First-principles data

| Crystal | Space group | Theory | Result |
|---|---|---|---|
| CaLaIr2Ga | Imm2 | r²SCAN | plasma frequency 3.68 eV; Fermi velocity vF (rms) 4.35 ×10⁵ m/s; product of electrical resistivity ρ and carrier mean free path λ 17.2 ×10⁻¹⁶ Ω m²; lowest Drude plasma frequency 2.47 eV; plasma frequency along the direction where it is highest 5.15 eV; product of resistivity and electron mean free path along the most favourable axis 9.37 ×10⁻¹⁶ Ω m² |
| SnBa2As2 | No. 14 | r2SCAN+rVV10 | CBM effective mass 0.68 m_e |